DFT results

WC run on Au3Pd3Mg (P63/m, no. 176), (0001) face, t_film = 9.3 Å (remark: doubtful: it includes the strain energy of another functional's geometry) finished: surface energy σ = 1.4 J/m²
r2SCAN+SOC run on TiNb2Ru3 (P4/mmm) (remark: doubtful: it includes the strain energy of another functional's geometry) finished: heat of formation = -0.4 eV/atom
GGA-PBEsol run on ordered PdTeSe0.5S0.5 (P21, no. 4), (100) face, t_film = 6.1 Å finished: mean distance to the closest neighbouring atom = 2.412 Å, height difference between the highest and lowest nuclei in the film = 4.263 Å, minimum atomic pair distance r_min = 2.297 Å
HSE run on In8AuAg3 (P422, no. 89) finished: calculated energy gap = 0.0 eV
r2SCAN+D3(BJ)-ATM run on Sn2CuSeS3 (R-3m, no. 166) finished: mean density of states in a window of roughly ±0.4 eV centred on EF = 0.356 states/eV per atom
vdW-DF2 run on TaZrHfTiSe8 (P2/m, no. 10) finished: heat of formation = -1.1 eV/atom
rev-vdW-DF2 run on SbSe2 (C2/m), sheet, 2 layers finished: directionally averaged hole effective mass (harmonic mean) = 0.514 m_0
DD-RSH-CAM run on Al2B5N7 (R3m, no. 160) finished: calculated largest spacing between adjacent energy levels near the Fermi level = 5.206 eV, calculated energy separation between the highest filled and lowest empty states = 5.206 eV